DFT results

Fe9Al2Pt (P-3m1) by r²SCAN => volume 12.6 Å³ per atom
TiFe4Si3 (P4/mmm, #123) by MACE-MPA-0 (machine-learned potential) => volume 10.8 Å³ per atom
MnAg3F7 (Cm, #8) by MS-PBEl => largest spin moment on one atom 2.741 μB
ZnPbS2 (P4/mmm, #123), same cell size and shape as PbZnSe2 by N12-SX => theoretical band gap 0.00 eV
β-MoSi2, uniaxial [11-20] strain of -1% by mTASK => onset of strong absorption (10 per μm) 1.554 eV, reflectance at 589 nm 52.57 %, refractive index at 589 nm 5.803, extinction coefficient at 589 nm 1.631, refractive index at 193 nm 3.119, extinction coefficient at 193 nm 3.461 [measured: unstrained MoSi2 (C11b, I4/mmm): refractive index 4.778 (single crystal, at 1239.8 nm, in the basal plane, ellipsometry)]
Al2Ca2S5 (P-3m1, #164), same cell size and shape as Ca2Al2Se5 by HSE06+D3 => mean distance to the nearest neighbour 2.436 Å, mean distance from the S site to its first shell of neighbours 2.580 Å
YVNO (P4/mmm) by GGA-PBEsol (remark: doubtful: the gap is so narrow that the bands may be inverted) => hole mass (harmonic mean over directions) 2.681 m_e
Ni4CoY2Si3 (P-4m2, #115), same cell size and shape as Y2CoNi4Ge3 by r²SCAN => density of states within about 0.2 eV of the Fermi level 0.643 states/eV per atom, spin polarisation near the Fermi level -11.14 %, largest spin moment on one atom 1.975 μB
HgZnMg2Te4 (Amm2, #38) by r²SCAN => mean electron mass 0.11 electron masses
Ni3Li7 (C2/m, #12), same cell size and shape as Pd7Ni3 by r²SCAN => density of states within about 0.2 eV of the Fermi level 0.476 states/eV per atom
Al4Ga2As5P (P3m1, #156) by GGA-PBEsol => mean electron mass 0.10 electron masses
Mg4HgSe2Te3 (R3m, #160) by MACE-MPA-0+D3(BJ) (machine-learned potential) => bulk modulus 45 GPa
BaAuZn2Ga (I4mm) by r²SCAN => energy of formation -0.46 eV per atom
InNi2PdSb (P3m1, #156), (0001) in-plane biaxial strain of +2% by GGA-PBEsol => density of states within about 0.2 eV of the Fermi level 0.542 states/eV per atom, energy relative to the unstrained cell 11.63 meV/atom, mean in-plane stress, positive in tension 5.597 GPa
C4H11NO2Se (Pmn21) by TASK => theoretical band gap 5.58 eV
AgGdOTe (P4/nmm, #129) by MACE-MPA-0 (machine-learned potential) => lowest optical phonon at the zone centre (negative if imaginary) 39.60 cm⁻¹
Si4Ge3Sn (Pmm2), +4.5% biaxial strain in the (010) plane by B3LYP (remark: doubtful) => theoretical band gap 0.96 eV
Hf2SSeTe2 (Pmm2, #25), external pressure of 2 GPa by MACE-MPA-0 (machine-learned potential) => volume 27.8 Å³ per atom
Nb2CdO6 (C2/m, #12), (001) in-plane biaxial strain of -1.2% by HSE => onset of strong absorption (10 per μm) 5.534 eV, reflectance at 589 nm 12.83 %, refractive index at 589 nm 2.116, extinction coefficient at 589 nm 0.000, refractive index at 193 nm 2.909, extinction coefficient at 193 nm 1.277
SrCaAl2O5 (Cm) by WC (remark: doubtful: it includes the strain energy of another functional's geometry) => energy of formation -3.06 eV per atom
Al3InAsSb3 (Pmm2, #25) by SOGGA11 => volume 29.0 Å³ per atom
AlPb2AgLa (I-4m2, #119), same cell size and shape as LaAgGa2Al by PBEsol+D3 => density of states within about 0.2 eV of the Fermi level 0.400 states/eV per atom
defect chalcopyrite Ga2MnSe4, uniaxial [001] strain of -0.5% by r²SCAN => net moment 0.71 μB per atom
ZnMn3La2Ge4 (P-4m2, #115) by BEEF-vdW => density of states within about 0.2 eV of the Fermi level 0.639 states/eV per atom, spin polarisation near the Fermi level -40.36 %, largest spin moment on one atom 3.238 μB